Calculated properties

| crystal | system | method | remark | result |
|---|---|---|---|---|
| O2 adsorbed on Si-CH3-terminated a-SiO2 (4.1 Si-CH3 nm⁻²) | 0.69 intact molecules per nm² | r2SCAN+rVV10 | one small patch, and a learned potential made the glass; at best metastable, as a reacted form is lower in r2SCAN+rVV10 | minimum nonbonded O(ads)···Si(surf) distance 3.44 Å; largest adsorption-induced change in O-O bond length 0.000 Å |
| Mo(CO)6 adsorbed on Si(100)-(2×1), with one OH and one H on each dimer, and every OH on the same side of the row | coverage 0.85 per nm², intact | r2SCAN+rVV10 | - | minimum nonbonded O(ads)···Si(surf) distance 3.13 Å |